Computed values

With HSE06 on r²SCAN geometries, we obtain for an In atom (with a share of the trapped electrons; neighbours O at 2.06, 2.14 and 2.17 Å; nearest metal In at 2.84 Å; 1.57 Å from the defect) at an O vacancy holding one H (charge -1; as H on metal; the missing O was bonded to 2 In and 1 Zn; nearest metals In at 1.6 Å, In at 1.8 Å, Zn at 2.2 Å, Zn at 2.6 Å and In at 3.4 Å) in low-density amorphous structure of InGaZnO4 at 5.24 grams per cubic centimetre (remark: such values missed their lab check, which had only other elements; a learned potential made the glass; metals trap two of the electrons, and in HSE06 such forms are almost never as stable as charge +1) a C_Q(¹¹⁵In) of 315 MHz and an asymmetry parameter η of the electric field gradient tensor of 0.29.